Computed values

Within DFT-PBEsol, Sn2Pb2S3Se (Pmmm) (remark: doubtful: the cell and its end members may not have kept one structure) is found to have an alloy formation enthalpy from the Pmmm parent compounds Pb4S3Se and Sn4S3Se of 11.00 meV/atom.

SnPb3S3Se (Pmmm) was studied in DFT-r2SCAN (remark: doubtful: the cell and its end members may not have kept one structure), where its alloy formation enthalpy from the Pmmm parent compounds Pb4S3Se and Sn4S3Se equals 5.100 meV/atom.